DFT results

| Formula | Symmetry | System | experiment | Method | Remark | Formation energy [eV/atom] |
|---|---|---|---|---|---|---|
| Ag2ZnSnSe3Te | Cm | - | - | MACE-MPA-0+D3(BJ) (machine-learned potential) | - | -0.27 |
| OSrTeZn | P6₃mc | - | - | DFT (r2SCAN) | - | -1.84 |
| AlCo₄GaNb₂ | I4̄m2 | - | - | DFT (r2SCAN) | doubtful: a missing or small moment may come from starting with too little spin, or none | -0.18 |
| CsHg | Pm-3m | - | - | DFT-PBEsol | - | -0.16 |
| O₅PV | P4/nmm | starting from the P4/nmm structure | O5PV (phase not stated): formation enthalpy -1658.5 kJ/mol (298 K) | DFT (r2SCAN) | - | -2.45 |
| InAl4AsPSb3 | P1 | P1 order with 60% unlike pairs | - | DFT (LDA) | doubtful: it includes the strain energy of another functional's geometry | -0.25 |
| Ni₅RuSi₆ | Pmm2 | - | - | PET-OMat-S (machine-learned potential) | doubtful: it relaxed to a cell whose proportions differ from the given one's by over 8% | -0.47 |
| HgMg₂S₄Zn | R3m | - | - | PBEsol+D3(BJ) | doubtful: it includes the strain energy of another functional's geometry | -1.00 |
| GaN₇Sc₅Y | R3m | - | - | DFT-PBEsol | - | -1.75 |
| W3Ge4 | I4/mmm | - | - | hybrid DFT (HSE06) | - | 0.07 |
| NbPtS₆Sn | P3m1 | - | - | MS-PBEl | doubtful: it includes the strain energy of another functional's geometry | -0.49 |
| TaTe₂ | R3̄m | - | - | BEEF-vdW | - | -0.27 |